Computed values

methylated amorphous SiO2 (a model of SiOCH), with 2.8 Si-CH3 and 1.4 OH per nm², reaction O-H* + Hf(OiPr)4 → O-Hf(OiPr)3* + iPrOH (Hf(OiPr)4 = tetraisopropoxohafnium), 1.45 nm² cell, gas at 10 Pa; transition-state theory on HSE06-D3(BJ)//r²SCAN+rVV10 (remark: not checked against measurements; one patch of a glass that a learned potential made; the slab may have a lower form); Arrhenius activation energy of desorption of the gaseous product (250 °C): 0.80 eV; log10 of the rate constant of desorption of the gaseous product in s⁻¹ (250 °C): 10.0